Simulation summary

With r²SCAN, we obtain for Ta<sub>3</sub>Nb<sub>4</sub> (110) [I4/mmm] (4.6 Å slab) a vacuum work function of 4.50 eV.
Calculations on Fe<sub>4</sub>CoPt<sub>2</sub>Ni (110) [P4mm] (7.5 Å slab) with HSE yield a vacuum work function of 4.65 eV.
With GAM, we obtain for a free-standing 2D crystal of Hf<sub>3</sub>SnSe<sub>6</sub>Te<sub>2</sub> (remark: doubtful) a vacuum work function of 5.19 eV.
Calculations on the (10-11) surface of Ti3Al [P63/mmc] (10.1 Å film) with HISS yield a vacuum work function of 3.94 eV.
With SOGGA, we obtain for the (101) surface of Pu2Pd2In [P4/mbm] (6.9 Å film) (remark: not the ground state) a vacuum work function of 3.21 eV.
With HSE12s, we obtain for TaRhNiCu (100) [I-4m2] (5.7 Å slab) a vacuum work function of 4.54 eV.
With r²SCAN, we obtain for Y<sub>4</sub>Ge<sub>2</sub>N (001) [I4/mmm] (22.6 Å slab) a vacuum work function of 2.67 eV.
Calculations on La<sub>6</sub>AlSb<sub>2</sub> (10-10) [P-62m] (7.3 Å slab) with optB88-vdW yield a vacuum work function of 2.89 eV.
With r2SCAN+SOC, we obtain for Mg<sub>2</sub>Ru<sub>2</sub>P (100) [P4/mbm] (12.0 Å slab) a vacuum work function of 3.53 eV.
Calculations on Y<sub>2</sub>Zr<sub>2</sub>N<sub>3</sub> (001) [C2/m] (16.6 Å slab) with DFT-LDA yield a vacuum work function of 3.73 eV.
Calculations on MnFe<sub>3</sub>Co<sub>2</sub> (010) [Cmmm] (17.9 Å slab) with GGA-PBEsol yield a vacuum work function of 4.95 eV.
Calculations on ordered In<sub>0.75</sub>Ga<sub>0.25</sub>Te (11-20) [R-3m] (6.4 Å slab) with r²SCAN yield a vacuum work function of 4.33 eV.
Calculations on the (110) surface of Sc4ZrPd5 [P4/mmm] (9.1 Å film) with rev-vdW-DF2 yield a vacuum work function of 3.72 eV.
Calculations on a thin film exposing the (110) face of La<sub>3</sub>Zn<sub>2</sub>Al (approx. thickness 13 Å, In instead of the outermost Al) with GGA-PBEsol yield a vacuum work function of 3.14 eV.
Calculations on ordered Zr<sub>0.5</sub>Ti<sub>0.5</sub>Si<sub>2</sub> (010) [P-1] (10.0 Å slab) with OFR2 yield a vacuum work function of 3.78 eV.
With r2SCAN+SOC, we obtain for Y<sub>3</sub>GaSi<sub>3</sub> (100) [Imm2] (9.7 Å slab) a vacuum work function of 3.73 eV.
With HSE, we obtain for Sc<sub>5</sub>Co<sub>2</sub> (001) [C2/c] (12.6 Å slab) a vacuum work function of 3.27 eV.
With GGA-PBEsol, we obtain for a thin film exposing the (100) face of V<sub>2</sub>Al<sub>3</sub> (t<sub>film</sub> ≈ 9 Å, surface ∥ parent {310}_cubic) a vacuum work function of 3.98 eV.
With HSE, we obtain for the (010) surface of IrRh2In3 [Cmmm] (6.6 Å film) a vacuum work function of 4.54 eV.
With r2SCAN+SOC, we obtain for V<sub>8</sub>Ru (101) [I4/mmm] (5.6 Å slab) a vacuum work function of 3.83 eV.
Calculations on a thin film exposing the (010) face of Sc<sub>3</sub>In<sub>2</sub>Se<sub>6</sub> (~12 Å thick, indexed on the ordered crystal's axes, outermost In replaced by Ga) with r²SCAN yield a vacuum work function of 5.13 eV.
With vdW-DF2, we obtain for layered LiRhO<sub>2</sub> (11-20) (6.1 Å slab) a vacuum work function of 4.69 eV.
With r²SCAN, we obtain for a thin film exposing the (110) face of Zr<sub>2</sub>NbAg (with a thickness of about 7 Å) a vacuum work function of 4.13 eV.
Calculations on In<sub>2</sub>Te (001) [C2/m] (12.4 Å slab) with optPBE-vdW (remark: doubtful) yield a vacuum work function of 4.43 eV.